Q: What does r2SCAN+U give for Fe₂W₂MoO₁₂ (space group No. 2)?
A: The capacity on filling it with Li is 35 mAh/g.